{"formula": "a-InGaZnO4 (cooling rate 270 K/ps)", "case": "O atom (bonded to 2 In, 1 Ga and 1 Zn at 1.83 to 2.27 Å), defect-free, quenched sample 6", "xc": "r²SCAN with semicore states", "remark": "such values missed their lab check; a learned potential made the glass", "¹⁷O quadrupole coupling constant (C_Q) [MHz]": -1.55}
{"formula": "amorphous InGaZnO_x (In/Ga/Zn molar ratio 3/1/2)", "case": "O atom (bonded to 3 In and 1 Zn at 2.04 to 2.27 Å), defect-free, quenched sample 3", "xc": "r²SCAN with semicore states", "remark": "such values missed their lab check; a learned potential made the glass", "¹⁷O quadrupole coupling constant (C_Q) [MHz]": 2.24}
{"formula": "amorphous InGaZnO_x (In/Ga/Zn molar ratio 2/1/1)", "case": "O atom (bonded to 1 In, 1 Ga and 1 Zn; to 2 In, 1 Ga and 1 Zn without the defect; 2.46 Å from the defect) at an O vacancy holding one H (charge +1; as H on metal; the missing O was bonded to 1 In, 1 Ga and 1 Zn; nearest metals Ga at 1.7 Å, Zn at 2.1 Å, In at 2.1 Å, In at 3.6 Å and In at 3.8 Å)", "xc": "r2SCAN", "remark": "such values missed their lab check; a learned potential made the glass", "¹⁷O quadrupole coupling constant (C_Q) [MHz]": 4.29, "ηQ": 0.44}
{"formula": "amorphous form of Ga2O3", "case": "O atom (bonded to 3 Ga; 3.06 Å from the defect) (the lower in coupling of 2 such) at an O vacancy (charge 0; the missing O was bonded to 3 Ga; nearest metals Ga at 1.6 Å, Ga at 1.6 Å, Ga at 1.9 Å, Ga at 3.4 Å and Ga at 3.5 Å)", "xc": "r2SCAN", "remark": "such values missed their lab check; a learned potential made the glass", "¹⁷O quadrupole coupling constant (C_Q) [MHz]": 4.40, "ηQ": 0.51}
{"formula": "amorphous InGaZnO_x (In/Ga/Zn molar ratio 2/3/1)", "case": "O atom (bonded to 2 In and 2 Ga; 3.50 Å from the defect) at interstitial H (charge -1; as a hydroxyl; nearest metals Ga at 2.5 Å, Ga at 2.6 Å, Ga at 2.6 Å, In at 2.9 Å and In at 2.9 Å)", "xc": "LAK on r²SCAN geometries", "remark": "such values missed their lab check; a learned potential made the glass; it may ionize in a larger cell; metals trap two of the electrons, and in HSE06 such forms are almost never as stable as charge +1", "¹⁷O quadrupole coupling constant (C_Q) [MHz]": -2.54}
{"formula": "amorphous InGaZnO_x (In/Ga/Zn molar ratio 1/3/6)", "case": "O atom (bonded to 1 Ga and 3 Zn; 3.18 Å from the defect) at interstitial H (charge -1; as a hydroxyl; nearest metals Ga at 2.4 Å, Zn at 2.5 Å, Zn at 2.6 Å, Zn at 2.7 Å and Ga at 2.9 Å)", "xc": "r2SCAN", "remark": "such values missed their lab check; a learned potential made the glass; metals trap two of the electrons, and in HSE06 such forms are almost never as stable as charge +1; includes a lasting rearrangement of the glass", "¹⁷O quadrupole coupling constant (C_Q) [MHz]": 3.48, "ηQ": 0.12}
{"formula": "amorphous InGaZnO_x (In/Ga/Zn molar ratio 4/2/3)", "case": "O atom (bonded to 3 In and 1 Zn at 2.05 to 2.40 Å), defect-free, quenched sample 2", "xc": "LAK on r²SCAN geometries", "remark": "such values missed their lab check; a learned potential made the glass", "¹⁷O quadrupole coupling constant (C_Q) [MHz]": 4.18}